Simulation summary

Q: What does HISS give for an N vacancy near the interface of Si$_{3}$N$_{4}$ on polar Al$_{0.25}$Ga$_{0.75}$N surfaces (2.3 Å into amorphous Si$_{3}$N$_{4}$ from interface 2 (N face, (000-1), of Al$_{0.25}$Ga$_{0.75}$N), site bonded to 3 Si) (remark: one site in one model; a metastable level in HSE06; a nearby site is lower; a lower state of another sort isn't counted; the defect moves or rebonds away from this site; the same calculation in HSE06 missed its lab check)?
A: The Fermi level position above the Al$_{0.25}$Ga$_{0.75}$N VBM where the stable charge state changes between +1 and 0 is 3.46 eV.